{"compound": "ScPtSn", "space_group": "#190", "method": "DFT (r2SCAN)", "shear modulus G [GPa]": 61, "E-modulus [GPa]": 158}
{"compound": "Mg2Si2As3P", "space_group": "#5", "method": "DFT (r2SCAN)", "shear modulus G [GPa]": 34, "E-modulus [GPa]": 87}
{"compound": "Cd2Ga2O5", "space_group": "#160", "method": "DFT (r2SCAN)", "shear modulus G [GPa]": 22, "E-modulus [GPa]": 64}
{"compound": "Sc3Ni4Ge4", "space_group": "Immm", "method": "r²SCAN+rVV10", "shear modulus G [GPa]": 88, "E-modulus [GPa]": 219}
{"compound": "HgZnSn2As4", "space_group": "I-4", "method": "r²SCAN+rVV10", "shear modulus G [GPa]": 30, "E-modulus [GPa]": 77}
{"compound": "Sc2Fe2Si2C", "space_group": "#12", "method": "DFT (r2SCAN)", "shear modulus G [GPa]": 90, "E-modulus [GPa]": 225}
{"compound": "Mg3VO4", "space_group": "Pm-3m", "method": "r²SCAN+U", "shear modulus G [GPa]": 128, "E-modulus [GPa]": 307}
{"compound": "D03 Ta3W", "method": "DFT (r2SCAN)", "shear modulus G [GPa]": 74, "E-modulus [GPa]": 200}
{"compound": "DyZr3Ir2", "space_group": "#26", "method": "DFT (r2SCAN)", "shear modulus G [GPa]": 34, "E-modulus [GPa]": 93}
{"compound": "Ti4Ni3", "space_group": "#148", "method": "DFT (r2SCAN)", "shear modulus G [GPa]": 36, "E-modulus [GPa]": 100}
{"compound": "ScHf3", "space_group": "#63", "method": "DFT (r2SCAN)", "shear modulus G [GPa]": 60, "E-modulus [GPa]": 149}
{"compound": "GaSi2O6", "space_group": "#2", "method": "r²SCAN+rVV10", "shear modulus G [GPa]": 35, "E-modulus [GPa]": 90}
{"compound": "Cs2HgTe", "space_group": "#225", "method": "r²SCAN+rVV10", "shear modulus G [GPa]": 7, "E-modulus [GPa]": 19}
{"compound": "Ho3Au3Sb4", "space_group": "I-43d", "method": "DFT (r2SCAN)", "shear modulus G [GPa]": 44, "E-modulus [GPa]": 113}
{"compound": "Ca6Mg2O", "space_group": "#225", "method": "DFT (r2SCAN)", "shear modulus G [GPa]": 14, "E-modulus [GPa]": 37}
{"compound": "Zr2Ir3Si5", "space_group": "#72", "method": "DFT (r2SCAN)", "shear modulus G [GPa]": 80, "E-modulus [GPa]": 212}
{"compound": "Ca3ScPd4", "space_group": "P4/mmm", "method": "DFT (r2SCAN)", "shear modulus G [GPa]": 26, "E-modulus [GPa]": 70}
{"compound": "Tl3O4", "space_group": "#227", "method": "DFT (PBEsol)", "shear modulus G [GPa]": 26, "E-modulus [GPa]": 73}
{"compound": "Sb4As2Se3", "space_group": "#164", "method": "r²SCAN+rVV10", "shear modulus G [GPa]": 22, "E-modulus [GPa]": 54}
{"compound": "Ti3Nb3Sn2", "space_group": "#155", "system": "spin-unpolarized", "method": "DFT (r2SCAN)", "shear modulus G [GPa]": 21.8, "E-modulus [GPa]": 62.2}
{"compound": "La3MgO", "space_group": "#221", "method": "DFT (r2SCAN)", "shear modulus G [GPa]": 34, "E-modulus [GPa]": 86}
{"compound": "TbFe3B2", "space_group": "P6/mmm", "method": "DFT (r2SCAN)", "shear modulus G [GPa]": 98, "E-modulus [GPa]": 243}
{"compound": "Ta2Se9", "space_group": "P-1", "method": "r²SCAN+rVV10", "shear modulus G [GPa]": 12, "E-modulus [GPa]": 31}
{"compound": "Mn13Fe11O32", "space_group": "P-1", "method": "r²SCAN+U", "shear modulus G [GPa]": 57, "E-modulus [GPa]": 153}